Compound & Method & Remark & Thermochemical reaction threshold ΔE(0 K) [eV] \\
\hline
gas-phase dissociative electron attachment e⁻ + SiH3(tBu) → SiH3⁻ + tBu & r2SCAN-D4//ωB97X-D3(BJ) & not checked against measurements & 1.67 \\
gas-phase ion-pair formation e⁻ + AlF3(NHMe2) → AlF2(NHMe2)⁺ + F⁻ + e⁻ & PBE0-D3(BJ)//ωB97X-D3(BJ) & not checked against measurements & 9.77 \\